{"formula": "tetragonal LaAs2O4Br", "sg": "P4/mmm, #123", "xc": "CAM-B3LYP", "remark": "without LO-TO splitting", "highest optical phonon frequency at Γ [cm^-1]": 573}
{"formula": "Cs2KRbPt2C4", "sg": "Cm", "xc": "PET-OMat-S (machine-learned potential)", "remark": "without LO-TO splitting", "highest optical phonon frequency at Γ [cm^-1]": 1803}
{"formula": "monoclinic ordered GaP0.5As0.5", "sg": "P2_1/m, #11", "xc": "PBEsol", "remark": "without LO-TO splitting", "highest optical phonon frequency at Γ [cm^-1]": 374}
{"formula": "orthorhombic Pt6VTa", "sg": "Cmmm, #65", "case": "(001)-plane biaxial strain: +2.4%", "xc": "r²SCAN", "remark": "without LO-TO splitting", "highest optical phonon frequency at Γ [cm^-1]": 191}
{"formula": "hexagonal Ir3Mo", "sg": "P6_3/mmc, #194", "case": "(0001)-plane biaxial strain: +1.5%", "xc": "PET-OMat-S (machine-learned potential)", "remark": "without LO-TO splitting", "highest optical phonon frequency at Γ [cm^-1]": 209}
{"formula": "paramontroseite VO2", "sg": "Pnma, #62", "measured": "VO2 (low-temperature phase, P21/c): highest zone-centre phonon 710 cm⁻¹ (infrared-active, E perpendicular to a_m, infrared spectroscopy)", "xc": "PET-OMat-S (machine-learned potential)", "remark": "doubtful: it relaxed to a cell whose proportions differ from the given one's by over 8%; without LO-TO splitting", "highest optical phonon frequency at Γ [cm^-1]": 787}
{"formula": "rhombohedral HgRb4P2", "sg": "R-3m, #166", "xc": "PBEsol", "remark": "without LO-TO splitting", "highest optical phonon frequency at Γ [cm^-1]": 323}
{"formula": "LaTi2PdIr", "sg": "I4mm", "xc": "PBEsol", "remark": "without LO-TO splitting", "highest optical phonon frequency at Γ [cm^-1]": 278}
{"formula": "PtAu2Cu4", "sg": "I4/mmm", "xc": "EAM (force field)", "remark": "doubtful: it relaxed to a cell whose proportions differ from the given one's by over 8%; without LO-TO splitting", "highest optical phonon frequency at Γ [cm^-1]": 238}
{"formula": "rhombohedral MgCaPH", "sg": "R-3m, #166", "xc": "HSE06", "remark": "without LO-TO splitting", "highest optical phonon frequency at Γ [cm^-1]": 1169}
{"formula": "orthorhombic Hf2BiNaO6", "sg": "Imm2, #44", "case": "+1% axial strain in the [001] direction", "xc": "HISS+SOC", "remark": "without LO-TO splitting", "highest optical phonon frequency at Γ [cm^-1]": 828}
{"formula": "orthorhombic Ba4P2O", "sg": "Cmce, #64", "case": "(001)-plane biaxial strain: +1%", "xc": "r²SCAN", "remark": "without LO-TO splitting", "highest optical phonon frequency at Γ [cm^-1]": 385}